First-principles data

the surface reaction Mo(NH2)(CO)3(ads) → Mo(NH)(CO)3(ads) + H(ads) on the Mo/N-terminated (001) plane of β-Mo2N was studied in harmonic transition-state theory on r²SCAN+rVV10//rev-vdW-DF2 (remark: the same calculation in rev-vdW-DF2 missed its lab check on barriers), where its log10(k_f/s⁻¹) at 200 °C equals 2.6, its log10(k_f/s⁻¹) at 300 °C equals 4.5, its log10(k_f/s⁻¹) at 400 °C equals 5.8 and its log10 of the reverse rate constant in s⁻¹ at 300 °C, per site at unit coverages equals 1.8.
the surface step CH2NCHC(CH2)O* + O* → CH2C(O)CHNCH* + OH* on the (111) face of copper was studied in harmonic transition-state theory on optB88-vdW//rev-vdW-DF2 (remark: the same calculation in rev-vdW-DF2 missed its lab check on barriers), where its log10 k_fwd (s⁻¹ per site, unit coverages) at 200 °C equals 2.6, its log10 k_fwd (s⁻¹ per site, unit coverages) at 300 °C equals 4.4, its log10 k_fwd (s⁻¹ per site, unit coverages) at 400 °C equals 5.7 and its log10 of the reverse rate constant in s⁻¹ at 300 °C, per site at unit coverages equals 5.1.
Within harmonic transition-state theory on rev-vdW-DF2, SiClI* → SiCl* + I* on the Si-terminated TaSi2(10-12) surface (remark: this method missed its lab check on barriers) is found to have a log10(k_f/s⁻¹) at 200 °C of 12.3, a log10(k_f/s⁻¹) at 300 °C of 12.4 and a log10(k_f/s⁻¹) at 400 °C of 12.4.
Within harmonic transition-state theory on rev-vdW-DF2, the decomposition of surface-bound Ru(C2H5) to surface-bound Ru(CH3CH) and hydrogen adatom on Ru(10-11) (remark: this method missed its lab check on barriers) is found to have a log10(k_f/s⁻¹) at 200 °C of 6.9, a log10(k_f/s⁻¹) at 300 °C of 7.8, a log10(k_f/s⁻¹) at 400 °C of 8.4 and a log10 of the reverse rate constant in s⁻¹ at 300 °C, per site at unit coverages of 6.0.
Within harmonic transition-state theory on RPBE//rev-vdW-DF2, the decomposition of surface-bound MoO2Cl2 to surface-bound MoO2Cl and Cl on Mo(110) with 23.2 coadsorbed B atoms per nm² (slab area 1.12 × 10⁻¹⁴ cm² per cell) (remark: may be too fast, as any rise to the separated fragments isn't counted) is found to have a log10(k_f/s⁻¹) at 200 °C of 5.0, a log10(k_f/s⁻¹) at 300 °C of 6.3, a log10(k_f/s⁻¹) at 400 °C of 7.2 and a log10 of the reactive sticking coefficient at 300 °C of -7.8.
Al(CH3)2* → Al(CH3)* + CH3* on Al/Ir-terminated IrAl(110) was studied in harmonic transition-state theory on RPBE//rev-vdW-DF2, where its log10(k_f/s⁻¹) at 200 °C equals 10.2, its log10(k_f/s⁻¹) at 300 °C equals 10.7, its log10(k_f/s⁻¹) at 400 °C equals 11.0 and its log10 of the reverse rate constant in s⁻¹ at 300 °C, per site at unit coverages equals 5.6.
the decomposition of surface-bound AlHF2 to surface-bound AlHF and fluorine adatom on Ir(111) was studied in harmonic transition-state theory on optB88-vdW//rev-vdW-DF2 (remark: the same calculation in rev-vdW-DF2 missed its lab check on barriers; a bond is so stretched that an adsorbate may be little more than its pieces; the barrier may be too low, as DFT didn't follow the whole path; the barrier may be far too high, as the path may not begin at the reactant's lowest pose), where its log10(k_f/s⁻¹) at 200 °C equals -13.7, its log10(k_f/s⁻¹) at 300 °C equals -9.1, its log10(k_f/s⁻¹) at 400 °C equals -5.9 and its log10 of the reverse rate constant in s⁻¹ at 300 °C, per site at unit coverages equals 1.1.
the reaction SiHN(C(CH3)(NCH3))(CH3)* → Me-amd* + SiH* on Si-terminated CoSi2(111) (Me-amd: N,N'-dimethylacetamidinate) was studied in harmonic transition-state theory on rev-vdW-DF2 (remark: this method missed its lab check on barriers), where its log10(k_f/s⁻¹) at 200 °C equals 1.6, its log10(k_f/s⁻¹) at 300 °C equals 3.6, its log10(k_f/s⁻¹) at 400 °C equals 5.0 and its log10 of the reverse rate constant in s⁻¹ at 300 °C, per site at unit coverages equals 3.6.
the surface step CCHCHC(CH)CHC* + O* → CCHCHC(C)CHC* + OH* on the (111) face of rhodium was studied in harmonic transition-state theory on r²SCAN+rVV10//rev-vdW-DF2 (remark: the same calculation in rev-vdW-DF2 missed its lab check on barriers; the slab's lower magnetic state isn't used), where its log10 k_fwd (s⁻¹ per site, unit coverages) at 200 °C equals -1.6, its log10 k_fwd (s⁻¹ per site, unit coverages) at 300 °C equals 1.1, its log10 k_fwd (s⁻¹ per site, unit coverages) at 400 °C equals 3.0 and its log10 of the reverse rate constant in s⁻¹ at 300 °C, per site at unit coverages equals 1.2.
SiF3CH3* → CH3* + SiF3* on Ru/Si-terminated RuSi(110) with the CsCl structure was studied in harmonic transition-state theory on RPBE//rev-vdW-DF2 (remark: DFT didn't follow the whole path; the reactant is unbound in this method, so this means little), where its log10(k_f/s⁻¹) at 200 °C equals -7.4, its log10(k_f/s⁻¹) at 300 °C equals -4.2 and its log10(k_f/s⁻¹) at 400 °C equals -2.0.
Within harmonic transition-state theory on RPBE//rev-vdW-DF2, the reaction Ti(CH3CH(CH3)O)(NH)* → Ti(CH3CH(CH3)O)* + NH* on N/Ti-terminated TiN(100) is found to have a log10(k_f/s⁻¹) at 200 °C of -12.0, a log10(k_f/s⁻¹) at 300 °C of -7.5, a log10(k_f/s⁻¹) at 400 °C of -4.4 and a log10 of the reverse rate constant in s⁻¹ at 300 °C, per site at unit coverages of 11.8.
Within harmonic transition-state theory on rev-vdW-DF2, the reaction Ti(CH3CH(CH3)O)* + H* → Ti* + CH3CH(CH3)OH* on Al-terminated γ-TiAl(110) (remark: this method missed its lab check on barriers; the saddle is only one stage's, and another may be higher; DFT didn't follow the whole path) is found to have a log10 k_fwd (s⁻¹ per site, unit coverages) at 200 °C of -11.4, a log10 k_fwd (s⁻¹ per site, unit coverages) at 300 °C of -7.0, a log10 k_fwd (s⁻¹ per site, unit coverages) at 400 °C of -3.9 and a log10 of the reverse rate constant in s⁻¹ at 300 °C, per site at unit coverages of 9.7.
Within harmonic transition-state theory on optB88-vdW//rev-vdW-DF2, the reaction CH3CCH2* → CH3CCH* + H* on Al-terminated θ-CuAl2(001) (remark: the same calculation in rev-vdW-DF2 missed its lab check on barriers) is found to have a log10(k_f/s⁻¹) at 200 °C of 3.2, a log10(k_f/s⁻¹) at 300 °C of 5.0, a log10(k_f/s⁻¹) at 400 °C of 6.3 and a log10 of the reverse rate constant in s⁻¹ at 300 °C, per site at unit coverages of 7.6.
RuCl(CO)2* → Ru(CO)2* + Cl* on the Al-terminated RuAl(100) surface was studied in harmonic transition-state theory on rev-vdW-DF2 (remark: this method missed its lab check on barriers), where its log10(k_f/s⁻¹) at 200 °C equals 10.6, its log10(k_f/s⁻¹) at 300 °C equals 11.0, its log10(k_f/s⁻¹) at 400 °C equals 11.3 and its log10 of the reverse rate constant in s⁻¹ at 300 °C, per site at unit coverages equals 7.4.
Within harmonic transition-state theory on rev-vdW-DF2, SiFI3(ads) → SiFI2(ads) + I(ads) on Si-terminated RhSi(011) (MnP type, axes b < a < c) (remark: this method missed its lab check on barriers; no saddle, as the path falls straight to the products) is found to have a log10(k_f/s⁻¹) at 200 °C of 13.0, a log10(k_f/s⁻¹) at 300 °C of 13.1, a log10(k_f/s⁻¹) at 400 °C of 13.1, a log10 of the reverse rate constant in s⁻¹ at 300 °C, per site at unit coverages of -1.5 and a log10 of the reactive sticking coefficient at 300 °C of 0.0.
the surface reaction SiH2CH3* → SiHCH3* + H* on the Si-terminated PtSi(011) surface (axes b < a < c) was studied in harmonic transition-state theory on rev-vdW-DF2 (remark: this method missed its lab check on barriers), where its log10(k_f/s⁻¹) at 200 °C equals 5.6, its log10(k_f/s⁻¹) at 300 °C equals 6.7, its log10(k_f/s⁻¹) at 400 °C equals 7.5 and its log10 of the reverse rate constant in s⁻¹ at 300 °C, per site at unit coverages equals 5.0.
Within harmonic transition-state theory on RPBE//rev-vdW-DF2, the dissociation step cyclo[C(CH2CH3)(SiCl3)CHCHCHCH]_ads → CpEt_ads + SiCl3_ads on the NiSi2(111) slab terminated by Si (remark: the reactant is unbound in this method, so this means little) is found to have a log10(k_f/s⁻¹) at 200 °C of 2.5, a log10(k_f/s⁻¹) at 300 °C of 4.7 and a log10(k_f/s⁻¹) at 400 °C of 6.3.
the decomposition of surface-bound CH3CH(CH2)OH to surface-bound CH3C(CH2)OH and hydrogen adatom on Ni(111) was studied in harmonic transition-state theory on optB88-vdW//rev-vdW-DF2 (remark: the same calculation in rev-vdW-DF2 missed its lab check on barriers), where its log10(k_f/s⁻¹) at 200 °C equals 9.1, its log10(k_f/s⁻¹) at 300 °C equals 9.8, its log10(k_f/s⁻¹) at 400 °C equals 10.2 and its log10 of the reverse rate constant in s⁻¹ at 300 °C, per site at unit coverages equals 6.1.
Al–F bond cleavage in Al(N(CH3)2)F* to give Al(N(CH3)2)* and F* on Al-terminated Al3Ti(110) was studied in harmonic transition-state theory on RPBE//rev-vdW-DF2, where its log10(k_f/s⁻¹) at 200 °C equals 1.7, its log10(k_f/s⁻¹) at 300 °C equals 3.7, its log10(k_f/s⁻¹) at 400 °C equals 5.0 and its log10 of the reverse rate constant in s⁻¹ at 300 °C, per site at unit coverages equals 12.3.
CH3NCH2* → CH2NCH2* + H* on the Si-terminated tetragonal MoSi2(112) surface was studied in harmonic transition-state theory on r²SCAN+rVV10//rev-vdW-DF2 (remark: the same calculation in rev-vdW-DF2 missed its lab check on barriers), where its log10(k_f/s⁻¹) at 200 °C equals 5.8, its log10(k_f/s⁻¹) at 300 °C equals 7.0, its log10(k_f/s⁻¹) at 400 °C equals 7.9, its log10 of the reverse rate constant in s⁻¹ at 300 °C, per site at unit coverages equals 2.2 and its log10 of the reactive sticking coefficient at 300 °C equals 0.0.
the reaction NiCp2* + H* → Ni(Cp)* + CpH* on Ni/Si-terminated NiSi(111) was studied in harmonic transition-state theory on optB88-vdW//rev-vdW-DF2 (remark: the same calculation in rev-vdW-DF2 missed its lab check on barriers; the surface itself rearranges; the saddle is only one stage's, and another may be higher; DFT didn't follow the whole path), where its log10 k_fwd (s⁻¹ per site, unit coverages) at 200 °C equals -6.1, its log10 k_fwd (s⁻¹ per site, unit coverages) at 300 °C equals -2.8, its log10 k_fwd (s⁻¹ per site, unit coverages) at 400 °C equals -0.5 and its log10 of the reverse rate constant in s⁻¹ at 300 °C, per site at unit coverages equals -20.2.
Co(cyclo[C(CHCH3)CHCHCHCH])* dissociation on Al/Co-terminated CoAl(110) (yielding Co* + cyclo[C(CHCH3)CHCHCHCH]*) was studied in harmonic transition-state theory on RPBE//rev-vdW-DF2 (remark: the program warned about an electronic state; the barrier may be far too high, as the path may not begin at the reactant's lowest pose), where its log10(k_f/s⁻¹) at 200 °C equals 2.3, its log10(k_f/s⁻¹) at 300 °C equals 4.2 and its log10(k_f/s⁻¹) at 400 °C equals 5.5.
Within harmonic transition-state theory on RPBE//rev-vdW-DF2, the decomposition of surface-bound SiClCH3 to surface-bound SiCH3 and chlorine adatom on Co(0001) is found to have a log10(k_f/s⁻¹) at 200 °C of 11.1, a log10(k_f/s⁻¹) at 300 °C of 11.3, a log10(k_f/s⁻¹) at 400 °C of 11.5 and a log10 of the reverse rate constant in s⁻¹ at 300 °C, per site at unit coverages of 7.7.
Within harmonic transition-state theory on rev-vdW-DF2, the reaction H2* + Cl* → HCl* + H* on Al/Rh-terminated RhAl(110) (remark: this method missed its lab check on barriers) is found to have a log10 k_fwd (s⁻¹ per site, unit coverages) at 200 °C of -0.2, a log10 k_fwd (s⁻¹ per site, unit coverages) at 300 °C of 2.1, a log10 k_fwd (s⁻¹ per site, unit coverages) at 400 °C of 3.8 and a log10 of the reverse rate constant in s⁻¹ at 300 °C, per site at unit coverages of 9.7.